First-principles data

compound; case; method; remark; initial-state component of the Ge 3d5/2 binding energy shift with respect to the substrate line [eV]
p(2×2) asymmetric-dimer phase of clean Si0.5Ge0.5(100); "surface Ge atom (bonded to Si and 3 Ge, and to W of the adsorbate; 1.7 Å below the adsorbate-free surface's top heavy atom) beside reacted WF6 (split into F5W (on Ge and Si) and F (on Si)), at a coverage of 0.82/nm²"; r2SCAN ΔSCF on r2SCAN+rVV10 geometries; "its lab check passed, but had no case like this; one random arrangement of the alloy; a 3p hole stands in for the 3d one; other products may be lower"; 0.17